At the transition-state theory on rev-vdW-DF2//r2SCAN+rVV10 level, the reaction O-MoCl4* + SiH4 → O-MoHCl3* + SiH3Cl (ligand swap with a co-reactant; following O-H* + MoCl5 → O-MoCl4* + HCl; the grafted Mo is bonded to one O of the surface) on hydroxylated α-cristobalite SiO2(101) with 4.9 single silanols per nm² (1.63 nm² supercell) (remark: not checked against measurements) shows a log₁₀ of the rate of crossing the barrier from the gas, per free site, in s⁻¹, at p = 1 Torr and T = 100 °C of -5.5, a log₁₀ of the rate of crossing the barrier from the gas, per free site, in s⁻¹, at p = 1 Torr and T = 200 °C of -3.9, a log₁₀ of the rate of crossing the barrier from the gas, per free site, in s⁻¹, at p = 1 Torr and T = 300 °C of -2.8 and a log₁₀ of the rate of crossing the barrier from the gas, per free site, in s⁻¹, at p = 1 Torr and T = 400 °C of -2.0.
According to transition-state theory on r2SCAN+rVV10, the etch step (*Si)3SiF + H2O(g) → (*Si)3Si(OH) + HF(g) (H2O replacing F) on Si(111), with one F on each top Si atom (1.15 nm² cell) (remark: this method missed its lab check on barriers) has a base-10 logarithm of the reaction rate in s⁻¹ per unoccupied site, starting from the gaseous reactant at 1 Torr and 25 °C of -8.4, a base-10 logarithm of the reaction rate in s⁻¹ per unoccupied site, starting from the gaseous reactant at 1 Torr and 250 °C of -3.9, a base-10 logarithm of the reaction rate in s⁻¹ per unoccupied site, starting from the gaseous reactant at 1 Torr and 600 °C of -1.4, a decadic logarithm of the barrier-crossing rate constant in s⁻¹ from the adsorbed state at 25 °C of -2.8 and a decadic logarithm of the barrier-crossing rate constant in s⁻¹ from the adsorbed state at 250 °C of 3.3.
At the transition-state theory on rev-vdW-DF2//r2SCAN+rVV10 level, the reaction O-SiMe2(NMe2)* + H2O → O-SiMe2(OH)* + HNMe2 (co-reactant's ligand exchange; following O-H* + SiMe2(NMe2)2 → O-SiMe2(NMe2)* + HNMe2; the grafted Si is bonded to one O of the surface) on hydroxylated monoclinic HfO2(-111) with 2.3 terminal and 2.3 bridging OH/nm² (1.31 nm² supercell) (remark: r2SCAN+rVV10 missed its lab check on barriers; a higher saddle may lie on the way; the barrier may be largely the molecule's release from another site) shows a log₁₀ of the rate of crossing the barrier from the gas, per free site, in s⁻¹, at p = 1 Torr and T = 200 °C of -9.5, a log₁₀ of the rate of crossing the barrier from the gas, per free site, in s⁻¹, at p = 1 Torr and T = 300 °C of -7.7, a log₁₀ of the rate of crossing the barrier from the gas, per free site, in s⁻¹, at p = 1 Torr and T = 400 °C of -6.4, a log k (base 10, s⁻¹) referenced to the adsorbed state, T = 100 °C of -15.4, a log k (base 10, s⁻¹) referenced to the adsorbed state, T = 200 °C of -9.5 and a log k (base 10, s⁻¹) referenced to the adsorbed state, T = 300 °C of -5.7.
At the transition-state theory on HSE06-D3(BJ)//r2SCAN+rVV10 level, the reaction SiH4(g) → SiH3* + H* (dissociative adsorption) at the two atoms of one dimer (bare Ge and bare Ge) on adsorbate-free Ge(001)-(2×1) strained biaxially by −1.5% in the surface plane (2.48 nm² supercell) (remark: r2SCAN+rVV10 missed its lab check on barriers) shows a log₁₀ of the rate of crossing the barrier from the gas, per free site, in s⁻¹, at p = 1 Torr and T = 300 °C of 1.0, a log₁₀ of the rate of crossing the barrier from the gas, per free site, in s⁻¹, at p = 1 Torr and T = 400 °C of 1.3, a log₁₀ of the rate of crossing the barrier from the gas, per free site, in s⁻¹, at p = 1 Torr and T = 500 °C of 1.6, a log k (base 10, s⁻¹) referenced to the adsorbed state, T = 300 °C of 6.6, a log k (base 10, s⁻¹) referenced to the adsorbed state, T = 400 °C of 7.4 and a log k (base 10, s⁻¹) referenced to the adsorbed state, T = 500 °C of 8.1.
According to transition-state theory on RPBE//r2SCAN+rVV10, the reaction SiH4(g) → SiH3* + H* (dissociative adsorption) at neighbouring atoms of two dimers in one row (bare Ge and bare Ge) on bare silicon (001) wafer surface, 2×1 reconstructed (2.36 nm² supercell) (remark: r2SCAN+rVV10 missed its lab check on barriers; a state with two lone dangling bonds may have a lower, spin-polarized form) has a log₁₀ of the rate of crossing the barrier from the gas, per free site, in s⁻¹, at p = 1 Torr and T = 400 °C of -2.3, a log₁₀ of the rate of crossing the barrier from the gas, per free site, in s⁻¹, at p = 1 Torr and T = 600 °C of -1.0, a log₁₀ of the rate of crossing the barrier from the gas, per free site, in s⁻¹, at p = 1 Torr and T = 800 °C of -0.2 and a log₁₀ of the rate of crossing the barrier from the gas, per free site, in s⁻¹, at p = 1 Torr and T = 1000 °C of 0.4.
At the transition-state theory on HSE06-D3(BJ)//r2SCAN+rVV10 level, the ligand transfer F* + BCl3 → Cl* + BFCl2, which hands Cl to a top Si atom (originally bonded to 3 N and 1 F) on β-Si3N4(0001) with 6.0 F and 6.0 NH per nm² (1.50 nm² cell) (remark: r2SCAN+rVV10 missed its lab check on barriers) shows a log10 of the rate per vacant site in s⁻¹ for barrier crossing from the gas phase, 1 Torr and 150 °C of -13.7, a log10 of the rate per vacant site in s⁻¹ for barrier crossing from the gas phase, 1 Torr and 250 °C of -10.9, a log10 of the rate per vacant site in s⁻¹ for barrier crossing from the gas phase, 1 Torr and 350 °C of -9.0, a common logarithm of the elementary-step rate constant in s⁻¹ at 150 °C, referenced to the adsorbed state of -7.4, a common logarithm of the elementary-step rate constant in s⁻¹ at 250 °C, referenced to the adsorbed state of -3.8 and a common logarithm of the elementary-step rate constant in s⁻¹ at 350 °C, referenced to the adsorbed state of -1.4.
According to transition-state theory on HSE06-D3(BJ)//r2SCAN+rVV10, the reaction Al(CH3)3(g) + H* → Al(CH3)2* + CH4(g) (exchange with a surface group; the two bonds swap partners) at a surface Si atom at a step's edge on H-covered 4H-SiC(000-1) with bilayer steps (2.62 nm² cell) (remark: not checked against measurements) has a log₁₀ of the rate of crossing the barrier from the gas, per free site, in s⁻¹, at p = 1 Torr and T = 1100 °C of -3.5, a log₁₀ of the rate of crossing the barrier from the gas, per free site, in s⁻¹, at p = 1 Torr and T = 1350 °C of -2.8, a log₁₀ of the rate of crossing the barrier from the gas, per free site, in s⁻¹, at p = 1 Torr and T = 1600 °C of -2.3, a log k (base 10, s⁻¹) referenced to the adsorbed state, T = 1100 °C of 5.5, a log k (base 10, s⁻¹) referenced to the adsorbed state, T = 1350 °C of 6.5 and a log k (base 10, s⁻¹) referenced to the adsorbed state, T = 1600 °C of 7.3.
According to transition-state theory on RPBE//r2SCAN+rVV10, the reaction CBr4(g) → CBr3* + Br* (dissociative adsorption; CBr3 goes to the In atom and Br to the P atom) at the two atoms of one dimer (bare In and bare P) on clean mixed-dimer InP(001)-(2×4) surface (2.77 nm² supercell) (remark: r2SCAN+rVV10 missed its lab check on barriers) has a log₁₀ of the rate of crossing the barrier from the gas, per free site, in s⁻¹, at p = 1 Torr and T = 400 °C of -2.5, a log₁₀ of the rate of crossing the barrier from the gas, per free site, in s⁻¹, at p = 1 Torr and T = 550 °C of -1.8 and a log₁₀ of the rate of crossing the barrier from the gas, per free site, in s⁻¹, at p = 1 Torr and T = 700 °C of -1.2.